Calculated properties

[optB88-vdW//rev-vdW-DF2] the reaction Al(CH3)3* → Al(CH3)2* + CH3* on Al/Ni-terminated NiAl(110) precovered with 0.6 iPr-amd per nm², 1.64 nm² cell, iPr-amd: N,N'-diisopropylacetamidinate (remark: the same calculation in rev-vdW-DF2 missed its lab check on clean surfaces' barriers): activation energy (Ea) relative to the adsorbed reactant state = 0.22 eV, apparent activation energy relative to the gas-phase reactant = -0.81 eV